Simulation summary

mercury cadmium sulfide Hg3CdS4 [P-43m] by hybrid DFT (HSE06) → calculated bandgap energy 0.81 eV
V-Mo-Pt-Ni compound VMoPtNi [Pmmm] by hybrid DFT (HSE06) → calculated bandgap energy 0.00 eV
Zn2HgSe2Te [Cm] by M06 → calculated bandgap energy 0.53 eV
Sb4Se3 [Pnma], pressure: 1.5 GPa by mBJ → calculated bandgap energy 1.10 eV
sodium scandium manganese selenide Na2ScMnSe4 [P2/m] by hybrid DFT (HSE06) → calculated bandgap energy 0.00 eV
platinum tin palladium selenide Pt2SnPdSe8 [P-1] by HSE06+D3(BJ) → calculated bandgap energy 0.00 eV
cobalt hafnium silicide Co2HfSi2 [I4/mmm] by hybrid DFT (HSE06) → calculated bandgap energy 0.00 eV
cadmium tin oxide CdSnO2 [I-42d] by hybrid DFT (HSE06) → calculated bandgap energy 0.00 eV
B4P2BiSb [P-4m2] by TPSS (remark: doubtful: the gap is so narrow that the bands may be crossed or inverted) → calculated bandgap energy 0.12 eV
BeZn4S3Te2 [R3m], +2% (10-10) biaxial strain, out-of-plane dimension fixed by hybrid DFT (HSE06) → calculated bandgap energy 1.21 eV
Al2Se2S [Cm] by GW (G0W0 from r2SCAN) → calculated bandgap energy 3.49 eV
Ti2WPt [Fm-3m] by hybrid DFT (HSE06) → calculated bandgap energy 0.00 eV
strontium zinc platinum germanide SrZn2PtGe [I4mm], using the SrMg2PtGe cell parameters by DFT-PBEsol → calculated bandgap energy 0.00 eV
magnesium zinc selenide Mg4ZnSe5 [R3m], pressure: 6 GPa by DFT-PBEsol → calculated bandgap energy 2.22 eV
nickel zirconium fluoride NiZrF6 [R-3m], using the PdZrF6 cell parameters by DFT (LDA) → calculated bandgap energy 0.84 eV
monoclinic HfO2 by DFT (LDA) → calculated bandgap energy 3.87 eV [measured: band gap = 5.8 eV (monoclinic)]